SevenNet-l3i5 (machine-learned potential) predicts that Sr2RhGa (R3m, no. 160) has a lowest ω_opt(Γ) (< 0 if imaginary) of 62.71 cm⁻¹. PET-OMat-S (machine-learned potential) gives Y4AgAl3 (I4/mmm, no. 139) a lowest ω_opt(Γ) (< 0 if imaginary) of 45.84 cm⁻¹.